{"formula": "β-SiC", "case": "substitutional zinc impurity at the silicon site, neutral defect with 2 unpaired electrons, concentration 1 × 10²⁰ cm⁻³", "xc": "HSE06 (partly with r2SCAN force constants) + T-matrix and Boltzmann transport", "remark": "the same calculation in r2SCAN missed its lab check; leaves out scattering by the defect's spin or reorientation; may not be converged in the phonon mesh; rough, as its spin state depends on the k-points", "κ_lat at 300 K with boundary scattering (L = 20 nm) [W/m-K]": 29.8, "κ_lat at 300 K with boundary scattering (L = 100 nm) [W/m-K]": 62.0, "κ_lat at 300 K with boundary scattering (L = 1000 nm) [W/m-K]": 94.7}